| Crystal | Space group | Functional | Result |
|---|---|---|---|
| LaHBr2 | P63/mmc | optB86b-vdW | mass density 4.94 g/cm^3; signed distance to the hull of all other phases (positive above) -43 meV/atom |
| TlZn₂GaTe₄ | Ama2, No. 40 | r2SCAN meta-GGA | mass density 5.97 g/cm^3; signed distance to the hull of all other phases (positive above) 63 meV/atom; cohesive energy 2.57 eV per atom |
| Sr4Ni3O9 | C2 | r2SCAN meta-GGA | mass density 5.51 g/cm^3; signed distance to the hull of all other phases (positive above) 31 meV/atom; cohesive energy 5.01 eV per atom |
| Si₅B₂Se | I-42m, No. 121 | GGA-PBE | mass density 3.03 g/cm^3; signed distance to the hull of all other phases (positive above) 136 meV/atom; cohesive energy 4.70 eV per atom; D(E_F) 0.11 per eV per atom |